DFT results

Task: estimate the LDA result for a two-dimensional crystal of lead titanium telluride (PbTiTe3) (remark: doubtful).
Answer: work function Φ 4.92 eV

Task: estimate the r²SCAN result for titanium niobium aluminum carbide (Ti3Nb3Al2C4) (space group P-3m1) (+2% (0001) biaxial strain).
Answer: (0001) out-of-plane strain -1.158 %

Q: What does MS2 give for zincblende Sn0.5Ge0.5 (6 GPa)?
A: The ΔH relative to Pmma is -31.81 meV/atom.

Task: estimate the GFN1-xTB (tight binding) result for B3 N2 P1 (space group Cm).
Answer: calculated lowest direct bandgap 2.718 eV

Task: estimate the r²SCAN result for vanadium ruthenium tantalum oxide (VRu2TaO8) (space group Cmm2) (at the lattice parameters of VNb2TaO8).
Answer: net spin moment 0.16 Bohr magnetons per atom

Q: What does vdW-DF-cx give for Hf1 S5 Se5 V4 (space group P3m1) (2 GPa)?
A: The net spin moment is 0.16 Bohr magnetons per atom.

Q: What does SevenNet-l3i5 (machine-learned potential) give for KBiF6 (space group P42/mcm) (remark: without LO-TO splitting)?
A: The top zone-centre optical mode is 535 cm⁻¹.

Q: What does PBEsol give for Mn2FePtPd4 intermetallic (space group Pmm2) (remark: not the ground state)?
A: The electronic DOS in a window of about ±0.2 eV centered on the Fermi energy is 0.859 states/eV per atom, the spin polarisation near the Fermi level is -24.99 % and the maximum site-projected spin moment is 3.739 μB.

Q: What does PBE give for NiZn intermetallic (space group R-3m) (initialized in the C2/m phase)?
A: The electronic DOS in a window of about ±0.2 eV centered on the Fermi energy is 0.767 states/eV per atom, the average electron speed at the Fermi level is 4.136 10⁵ m/s and the energy relative to the CsCl-type phase is 98.65 meV/atom.

Q: What does PBE give for Ge2 Si1 (space group I4/mmm) (remark: doubtful: it includes the strain energy of another functional's geometry)?
A: The total energy with respect to the C2/m structure is 413.5 meV/atom.

Q: What does PBE give for vanadium titanium silicide (VTiSi2) (space group Pmmm) (remark: without LO-TO splitting)?
A: The top zone-centre optical mode is 428 cm⁻¹.

Q: What does PBE give for zirconium platinum nickel silicide (Zr2PtNiSi4) (space group Pm) (-2% (001) biaxial strain)?
A: The cell parameter a is 5.200 Å, the b is 3.896 Å, the unit cell dimension c is 5.928 Å, the density ρ is 7.586 g/cm^3, the average nearest-neighbor distance is 2.517 Å and the shortest Ni nearest-neighbour distance is 2.415 Å.